## the gas-phase dissociative electron attachment e⁻ + IrCp(CO)2 → Ir(CO)2⁻ + Cp
B2GP-PLYP-D3(BJ)//ωB97X-D3(BJ) results
remark: not checked against measurements
thermochemical threshold at 0 K: 2.02 eV

## surface dissociation step CH2CHCH2* + * → CH2CHCH* + H* on Al/Rh-terminated RhAl(110)
r2SCAN+rVV10//rev-vdW-DF2 results
remark: the same calculation in rev-vdW-DF2 missed its lab check
forward activation barrier from the adsorbed reactant: 1.00 eV

## solid Zn(hfac)2, type: molecular crystal, space group: C2/c, Z (primitive): 4, model: ordered (actual crystal disordered)
rev-vdW-DF2 results
remark: this method missed its lab check on differences between like compounds
zero-point energy difference (gas − solid): -3.0 kJ mol⁻¹

## [WO(OH)4(H2O)]⁻(aq), distorted O_h, 2S+1 = 2
B3LYP-D4/C-PCM with no outer waters results
length of the O–H bond to the most positive H atom: 0.970 angstrom
zero-point energy: 206.3 kJ mol⁻¹
tungsten coordination number (CN): 6